compound; space group; system; theory; remark; result
CoCu7; P21/m; (010) surface, 6.2 Å film; DFT-PBEsol; -; net moment 0.18 μB/atom
La2Ni2In; P4/mbm; (100) surface plane, 11.3 Å thick; MACE-MPA-0 (machine-learned potential); -; surface energy 0.95 J/m2
LaYRu4; F-43m; Co substituting for Ru, 1 in 16; N12; -; "density of states within about 0.4 eV of the Fermi level 1.381 states/eV per atom; spin polarisation near the Fermi level -2.69 %; largest spin moment on one atom 0.480 μB"
Zr2CoGa; P2_1/m; (100) surface plane, 10.2 Å thick; DFT-PBEsol; -; computed band gap 0.00 eV
Y2Pd2In; P4/mbm; (100) surface plane, 11.5 Å thick; r2SCAN+SOC; -; surface energy 1.40 J/m2
Sb3AsSe6; P21/m; -; HISS; -; "computed widest gap near the Fermi level 0.556 eV; computed gap between filled and empty levels 0.556 eV"
BaPt2Ga2; I4/mmm; -; OFR2; -; density of states within about 0.4 eV of the Fermi level 0.539 states/eV per atom
WPd12Sn3; P4/mmm; neutral antisite W on the Pd sublattice (WPd) (site 1 of 5), supercell of 32 atoms; DFT-r2SCAN; -; density of states within about 0.4 eV of the Fermi level 0.505 states/eV per atom
TiPtAl5; P4/mmm; -; PBEsol+DMFT; -; "largest lasting moment of a d shell in the paramagnet 0.231 μB; largest instantaneous moment of a d shell 1.668 μB; mass enhancement of the quasiparticles 1.135"
CaLa4Zn5; P4/mmm; -; MACE-MPA-0 (machine-learned potential); -; bulk modulus 39 GPa
Mg4La2PtCu; Amm2; -; DFT-PBEsol; -; bulk modulus 58 GPa
NbGe2 (niobium digermanide); P3_212; Ge-site Bi (BiGe), site fraction 1/18; r2SCAN+rVV10; -; substitution energy 1.83 eV
thortveitite (Sc2Si2O7); C2/m; Rh substituting for Sc, 1 in 8; DD-r2SCANH; -; "computed widest gap near the Fermi level 5.974 eV; computed gap between filled and empty levels 5.974 eV"
BaAg2BiAs; P4/nmm; (100) surface plane, 4.7 Å thick; DFT-r2SCAN; doubtful; density of states within about 0.2 eV of the Fermi level 0.168 states/eV per atom
ordered Mg0.2Hg0.2Zn0.6Te; Cm; neutral antisite Mg on the Zn sublattice (MgZn) (site 2 of 3), 30-atom host supercell, chemical potentials taken from the elemental phases; AM05; doubtful: it includes the strain energy of another functional's geometry; defect formation energy -0.83 eV
CoNi3Ge4; Pm; -; DFT-PBEsol; -; density of states within about 0.4 eV of the Fermi level 0.355 states/eV per atom
BaNb7O9; P4/mmm; Nb-site Cd (CdNb) (site 1 of 3), site fraction 1/14; DFT-PBEsol; doubtful; density of states within about 0.4 eV of the Fermi level 0.252 states/eV per atom
IrGe4; Ccce; -; DFT-PBEsol; without LO-TO splitting; top optical phonon 226 cm-1
Pt4NiAg; P4/mmm; (101) surface plane, 10.7 Å thick; HISS; -; "density of states within about 0.2 eV of the Fermi level 0.316 states/eV per atom; spin polarisation near the Fermi level -8.51 %; largest spin moment on one atom 1.538 μB"
Cs2SnSb2; C2/c; Sb-site Si (SiSb), site fraction 1/12; DFT-r2SCAN; -; substitution energy 1.67 eV
Cs2AgInCl6; I4/mmm; Se substituting for Cl, 1 in 18; DFT-PBEsol; -; substitution energy 2.68 eV
FeB4 (iron tetraboride); Pnnm; (010) surface plane, 5.3 Å thick; DFT-r2SCAN; doubtful; work function 5.72 eV
CaY2Ag6; P6/mmm; -; DFT-PBEsol; -; density of states within about 0.4 eV of the Fermi level 0.589 states/eV per atom
Sr9LaPd4In2; P1; close pair; DFT-HSE06; doubtful: it includes the strain energy of another functional's geometry; interaction energy of the pair (negative for attraction) 0.104 eV
Zn2HgSe3; P1; -; rev-vdW-DF2; -; "density 6.924 g/cm³; mean distance to the nearest neighbour 2.489 Å; lattice constant a 4.058 Å; lattice constant b 7.210 Å; lattice constant c 10.12 Å; mean distance from Hg to its 2 nearest neighbours 2.601 Å"
Fe2Si; P-3m1; Al substituting for Fe (next to 3 Fe and 5 Si), 1 in 24; DFT-PBEsol; -; "lattice constant a 3.896 Å; lattice constant c 4.813 Å; mean distance from the doped site to its 8 nearest neighbours 2.475 Å; change in volume per atom 1.432 %"
Hf2TiN3; P2_1/m; N-site O (ON) (next to 5 Hf and 1 Ti), site fraction 1/12; DFT-PBEsol; -; density of states within about 0.4 eV of the Fermi level 0.358 states/eV per atom
Hf2CuZn6; P-3m1; -; DFT-PBEsol; -; volume 15.1 Å³/atom
K4HClBr2; P2/m; S substituting for Cl, 1 in 4; r2SCAN+D4; doubtful: differences from other cells or methods may come from unequal k-meshes, smearings or other settings; largest spin moment on one atom 0.837 μB
ordered ZrTiGe0.5Si0.5; P4mm; Si-site Ga (GaSi), site fraction 1/4; DFT-PBEsol; -; substitution energy 1.06 eV
B5P2As2Sb; R3m; neutral H interstitial, 30-atom cell; DFT-r2SCAN; -; largest shift of a host atom 0.480 Å
Pb3SSe2; C2/c; -; DSH; -; "computed widest gap near the Fermi level 0.753 eV; computed gap between filled and empty levels 0.753 eV"